Simulation summary

With r2SCAN on r2SCAN+rVV10 geometries, we obtain for a Cl atom (bonded to 3 Ta of the surface) of the adsorbed product of the step BCl3 → BCl2* + Cl* on uncovered (110) face of tantalum (coverage 0.81 × 10¹⁴ cm⁻²) (remark: the product may have lower forms) a Bader charge of Cl (ground state) of -0.71 e, a Bader charge of Cl (with the core hole, counting its charge) of -0.16 e and an adsorbate's gain of Bader electrons with the core hole (which overstates the charge transfer) of 0.49. With r2SCAN, we obtain for a Cl–vacancy defect pair (Cl$_{\mathrm{Se}}$–V$_{\mathrm{Zn}}$) in ZnSe (charge -1, atom: Cl with 3 Zn at 2.47 to 2.48 Å, part of the defect) a Bader charge of Cl (ground state) of -0.64 e. Calculations on a Cl atom (bonded to B; accepting an H bond from N; one of 2 alike) of intact adsorbed BCl3 on amine-functionalized monoclinic HfO$_{2}$(001) bearing 3.8 bridging NH$_{2}$ and 3.8 bridging OH groups per square nanometer (coverage 0.95 × 10¹⁴ cm⁻²) with r2SCAN on r2SCAN+rVV10 geometries (remark: the surface is metastable, as it has a lower form) yield a Bader charge of Cl (ground state) of -0.72 e, a Bader charge of Cl (with the core hole, counting its charge) of 0.03 e, an adsorbate's gain of Bader electrons with the core hole (which overstates the charge transfer) of 0.15 and a range of the initial-state Cl 2p3/2 shifts over the like atoms (highest less lowest) of 0.22 eV. With r2SCAN on r2SCAN+rVV10 geometries, we obtain for a Cl atom (bonded to Al; accepting an H bond from N; one of 3 alike) of intact adsorbed AlCl3 on amorphous Si2N2O with 1.7 NH2, 3.4 OH and 3.4 NH per nm² (coverage 0.85 per nm²) (remark: one small patch, and a learned potential made the glass; the surface is metastable, as it has a lower form; a bond of the surface opens) a Bader charge of Cl (ground state) of -0.81 e, a Bader charge of Cl (with the core hole, counting its charge) of 0.03 e, an adsorbate's gain of Bader electrons with the core hole (which overstates the charge transfer) of 0.09 and a range of the initial-state Cl 2p3/2 shifts over the like atoms (highest less lowest) of 0.33 eV. Calculations on a Cl atom (bonded to 3 Pt of the surface) of the adsorbed product of the step AlCl3 → AlCl2* + Cl* on uncovered (111) face of platinum (coverage 0.94 × 10¹⁴ cm⁻²) with r2SCAN on r2SCAN+rVV10 geometries (remark: the program warned about the relaxation's electronic state; the product may have lower forms) yield a Bader charge of Cl (ground state) of -0.29 e, a Bader charge of Cl (with the core hole, counting its charge) of 0.04 e and an adsorbate's gain of Bader electrons with the core hole (which overstates the charge transfer) of 0.70. With r2SCAN on r2SCAN+rVV10 geometries, we obtain for a Cl atom (bonded to Ir of the surface; one of 4 alike) of intact adsorbed SnCl4 on uncovered (111) face of iridium (coverage 0.98 × 10¹⁴ cm⁻²) (remark: partly dissociated, with a bond stretched by over 18%; at best metastable, as a reacted form is lower) a Bader charge of Cl (ground state) of -0.47 e, a Bader charge of Cl (with the core hole, counting its charge) of 0.01 e and an adsorbate's gain of Bader electrons with the core hole (which overstates the charge transfer) of 0.65. Calculations on a Cl atom (bonded to Al; accepting 2 H bonds from N) of intact adsorbed AlMe2Cl on TiN(111), with a full layer of NH in the places of the next N (coverage 1.08 per nm²) with r2SCAN on r2SCAN+rVV10 geometries (remark: an idealized termination; a bond of the surface opens; the hole is probably overscreened in this small cell) yield a Bader charge of Cl (with the core hole, counting its charge) of -0.04 e and an adsorbate's gain of Bader electrons with the core hole (which overstates the charge transfer) of 0.23. With r2SCAN on r2SCAN+rVV10 geometries, we obtain for a Cl atom (bonded to Al; one of 2 alike) of intact adsorbed AlMeCl2 on low-cristobalite SiO$_{2}$ (101) facet carrying trimethylsilyloxy groups at 2.4/nm² and OH at 2.4/nm² (coverage 0.61 × 10¹⁴ cm⁻²) (remark: one of several forms of this termination) a Bader charge of Cl (ground state) of -0.81 e, a Bader charge of Cl (with the core hole, counting its charge) of -0.01 e, an adsorbate's gain of Bader electrons with the core hole (which overstates the charge transfer) of 0.12 and a range of the initial-state Cl 2p3/2 shifts over the like atoms (highest less lowest) of 0.19 eV. With r2SCAN on r2SCAN+rVV10 geometries, we obtain for a Cl atom (in Cl3Ti; bonded to Ti; accepting an H bond from S; one of 3 alike) of the adsorbed product of the step S-H* + TiCl4 → S-TiCl3* + HCl on Ge(100)-(2×1) with every dimer capped by one SH and one H, the SH groups aligned on one side of the row (coverage 0.78 × 10¹⁴ cm⁻²) (remark: the product may have lower forms) a Bader charge of Cl (ground state) of -0.56 e and a range of the initial-state Cl 2p3/2 shifts over the like atoms (highest less lowest) of 0.08 eV. With r2SCAN on r2SCAN+rVV10 geometries, we obtain for a Cl atom (in AlCl2; bonded to Al) of the adsorbed product of the step AlCl3 → AlCl2* + Cl* on bare Co(0001) (coverage 1.19 per nm²) (remark: the product may have lower forms) a Bader charge of Cl (ground state) of -0.80 e, a Bader charge of Cl (with the core hole, counting its charge) of -0.05 e and an adsorbate's gain of Bader electrons with the core hole (which overstates the charge transfer) of 0.85. With r2SCAN on r2SCAN+rVV10 geometries, we obtain for a Cl atom (bonded to 3 La of the surface; accepting an H bond from O) of reacted SiHCl3 (split into Cl2HSi (on O) and Cl (on La)) on hydroxylated (0001) slab of hexagonal La$_{2}$O$_{3}$ (OH coverage: 10.0 nm⁻²) (coverage 0.83 × 10¹⁴ cm⁻²) (remark: one of several forms of this termination; the surface is metastable, as it has a lower form; other products may be lower; a little less sure, as it converged slowly) a Bader charge of Cl (with the core hole, counting its charge) of -0.01 e and an adsorbate's gain of Bader electrons with the core hole (which overstates the charge transfer) of 0.18. With r2SCAN on r2SCAN+rVV10 geometries, we obtain for a Cl atom (bonded to Mo) of intact adsorbed MoO2Cl2 on fluorinated wurtzite ZnO(10$\bar{1}$0) (F coverage 11.9 nm⁻²) (coverage 0.75 × 10¹⁴ cm⁻²) (remark: the surface is metastable, as it has a lower form; partly dissociated, with a bond stretched by over 18%; at best metastable, as a reacted form is lower; a bond of the surface opens) a Bader charge of Cl (ground state) of -0.43 e, a Bader charge of Cl (with the core hole, counting its charge) of 0.14 e and an adsorbate's gain of Bader electrons with the core hole (which overstates the charge transfer) of 0.35. With r2SCAN on r2SCAN+rVV10 geometries, we obtain for a Cl atom (in Cl2Sb; bonded to Sb; one of 2 alike) of the adsorbed product of the step N-H* + SbCl3 → N-SbCl2* + HCl on β-Si3N4(0001) with 6.0 NH2 and 6.0 NH per nm² (coverage 0.67 per nm²) (remark: the product may have lower forms; less sure, as electrons probably drifted into a level that the hole pulls down) a Bader charge of Cl (with the core hole, counting its charge) of 0.07 e and an adsorbate's gain of Bader electrons with the core hole (which overstates the charge transfer) of 0.23. Calculations on a Cl atom (in Cl4MoO; bonded to Mo) of reacted MoOCl4 (split into Cl4Mo (on N and Ta) and O (on Ta)) on clean (100) facet of the cubic polymorph of TaN (distorted structure) (coverage 0.65 × 10¹⁴ cm⁻²) with r2SCAN on r2SCAN+rVV10 geometries (remark: the thin slab distorts; the surface is metastable, as it has a lower form; other products may be lower) yield a Bader charge of Cl (ground state) of -0.59 e, a Bader charge of Cl (with the core hole, counting its charge) of 0.03 e and an adsorbate's gain of Bader electrons with the core hole (which overstates the charge transfer) of 0.76. With r2SCAN on r2SCAN+rVV10 geometries, we obtain for a Cl atom (in Cl2MoO2; bonded to Mo; one of 2 alike) of reacted MoO2Cl2 (turned into Cl3MoO2 (with Cl from the slab, on Si)) on Si0.5Ge0.5(100)-(2×1), with one Cl on each dimer atom (coverage 0.82 per nm²) (remark: one random arrangement of the alloy; other products may be lower) a Bader charge of Cl (ground state) of -0.44 e and a range of the initial-state Cl 2p3/2 shifts over the like atoms (highest less lowest) of 0.31 eV. With r2SCAN, we obtain for an added chlorine atom in amorphous Ta$_{50}$C$_{25}$N$_{25}$ (in one cell, at the highest saddle of the easiest endless path, with nearby atoms Ta 2.44, Ta 2.48, C 2.49, Ta 2.51, Ta 2.62, N 2.70, C 2.76, N 2.77, C 2.79, Ta 2.83, Ta 3.00 Å away) (remark: a learned potential made the glass) a Bader charge of Cl of -0.73 e, a rough partial volume of Cl of 17.7 Å³ and a largest displacement of a host atom (one of C) of 1.30 Å. With r2SCAN on r2SCAN+rVV10 geometries, we obtain for a Cl atom (bonded to Hf, and to Ga of the surface) of intact adsorbed HfCl4 on clean (110) surface of In$_{0.5}$Ga$_{0.5}$As (coverage 0.69 × 10¹⁴ cm⁻²) (remark: the alloy is an ordered stand-in) a Bader charge of Cl (ground state) of -0.67 e, a Bader charge of Cl (with the core hole, counting its charge) of -0.01 e and an adsorbate's gain of Bader electrons with the core hole (which overstates the charge transfer) of 0.26. With r2SCAN on r2SCAN+rVV10 geometries, we obtain for a Cl atom (bonded to Mo, and to Zr of the surface; Cl-Mo 2.59 Å, Cl-surface Zr 2.68 Å) of intact adsorbed MoOCl4 on clean m-ZrO$_{2}$($\bar{1}$11) (coverage 0.75 × 10¹⁴ cm⁻²) (remark: partly dissociated, with a bond stretched by over 18%) a Bader charge of Cl (ground state) of -0.64 e, a Bader charge of Cl (with the core hole, counting its charge) of 0.02 e and an adsorbate's gain of Bader electrons with the core hole (which overstates the charge transfer) of 0.19. Calculations on a Cl atom (in Cl2Zr; bonded to Zr; one of 2 alike) of the adsorbed product of the step O-H* + O-ZrCl3* → (O)2ZrCl2* + HCl (earlier: ZrCl4 binds at O-H and loses Cl as HCl) on (0001)-oriented α-Al$_{2}$O$_{3}$ with its surface hydroxylated to 15.3 bridging OH per nm² (coverage 0.73 × 10¹⁴ cm⁻²) with r2SCAN on r2SCAN+rVV10 geometries (remark: the product may have lower forms) yield a Bader charge of Cl (ground state) of -0.72 e, a Bader charge of Cl (with the core hole, counting its charge) of 0.05 e, an adsorbate's gain of Bader electrons with the core hole (which overstates the charge transfer) of 0.24 and a range of the initial-state Cl 2p3/2 shifts over the like atoms (highest less lowest) of 0.23 eV. With r2SCAN on r2SCAN+rVV10 geometries, we obtain for a Cl atom (bonded to Si; one of 4 alike) of intact adsorbed Si2Cl6 on uncovered (111) face of aluminum (coverage 0.91 × 10¹⁴ cm⁻²) (remark: partly dissociated, with a bond stretched by over 18%; at best metastable, as a reacted form is lower; a charge-transfer final state, so the main line may lie higher) a Bader charge of Cl (with the core hole, counting its charge) of -0.06 e and an adsorbate's gain of Bader electrons with the core hole (which overstates the charge transfer) of 0.60. With r2SCAN on r2SCAN+rVV10 geometries, we obtain for a Cl atom (in Cl3Ti; bonded to Ti, and to W of the surface) of the adsorbed product of the step TiCl4 → TiCl3* + Cl* on W(110), with half a layer of O in threefold hollows (2×1) (coverage 0.88 per nm²) (remark: the product may have lower forms) a Bader charge of Cl (ground state) of -0.58 e, a Bader charge of Cl (with the core hole, counting its charge) of -0.03 e and an adsorbate's gain of Bader electrons with the core hole (which overstates the charge transfer) of 0.60. With r2SCAN, we obtain for Cl bound to the C vacancy in Ti$_{2}$CN in No. 141 (Cl next to 6 Ti, 5 N and 7 C, with one N shifted from its own site onto an C site) a Bader charge of Cl of -0.86 e and a Bader volume of Cl of 15.2 Å³. Calculations on a Cl atom (bonded to Si, and to Zn of the surface) of intact adsorbed SiMe3Cl on bare zinc-blende ZnS(110) (coverage 0.82 × 10¹⁴ cm⁻²) with r2SCAN on r2SCAN+rVV10 geometries yield a Bader charge of Cl (ground state) of -0.75 e, a Bader charge of Cl (with the core hole, counting its charge) of -0.03 e and an adsorbate's gain of Bader electrons with the core hole (which overstates the charge transfer) of 0.14. With r2SCAN, we obtain for interstitial Cl in Ta2N in P-31m (another low site, Cl next to 6 Ta and 1 N, host N displaced off the lattice sites, 2.06 Å from the nearest ideal Ta site) a Bader charge of Cl of -1.19 e and a Bader volume of Cl of 13.8 Å³.